Simulation summary

* surface-hydroxylated (0001) α-Al2O3 (areal density of bridging OH = 15.3 nm⁻²), Al atom (bonded to F and 2 C, and to O of the surface) of intact adsorbed AlMe2F, at a coverage of 0.73/nm²: HSE06 ΔSCF on r²SCAN+rVV10 geometries (remark: its lab check passed, but had no case like this) Al 2p3/2 CLS relative to the substrate component 0.22 eV